Calculated properties

r2SCAN+rVV10 predicts that a fully strained (unrelaxed in-plane) epitaxial Nb layer on Zr(0001) (remark: this method missed its lab check on wetting; the slab's magnetism may be an artefact) has an energy per atom to add monolayer 1 from the unstrained bulk metal (negative if it wets) of 0.89 eV, an energy per atom to add monolayer 2 from the unstrained bulk metal of -0.08 eV, an energy per atom to add monolayer 3 from the unstrained bulk metal of 0.33 eV, a change in surface energy from the first monolayer, against the bulk metal of 1.58 J/m², a binding energy per atom of the first monolayer against free atoms (positive if bound) of 5.87 eV and an energy per atom to bury the first monolayer under the substrate's top layer of -0.51 eV.